TaWS<sub>2</sub>Se<sub>2</sub> [No. 6] was studied in PBE+D3(BJ), where its DOS within ~0.4 eV of E<sub>F</sub> equals 0.348 states/eV per atom.
Within PBE, La<sub>2</sub>YAlO<sub>6</sub> [No. 148] is found to have a formation enthalpy of -3.34 eV/atom.
YAl<sub>3</sub>N<sub>4</sub> [No. 221] (using the YSc<sub>3</sub>N<sub>4</sub> cell parameters) was studied in HSE06, where its theoretical minimum direct band gap equals 1.402 eV.
CdHgZn<sub>3</sub>S<sub>5</sub> [No. 160] (-1.5% biaxial strain parallel to (11-20)) was studied in SevenNet-0 (machine-learned potential), where its energy difference ΔE with respect to the unstrained lattice equals 3.027 meV per atom and its mean in-plane normal stress in the tension-positive convention equals -1.414 GPa.
Al2NP [R-3m] was studied in PBE, where its B<sub>0</sub> equals 143 GPa.
MoAs [P63/mmc] was studied in PBE, where its DOS within ~0.4 eV of E<sub>F</sub> equals 0.532 states/eV per atom.
KRbInNaCl<sub>6</sub> [No. 216] was studied in PBEsol+D3, where its electron effective mass equals 0.41 m0.
Within r2SCAN, Cu<sub>2</sub>CrNiO<sub>4</sub> [No. 13] is found to have a largest single-site spin moment (m<sub>max</sub>) of 2.800 μ_B.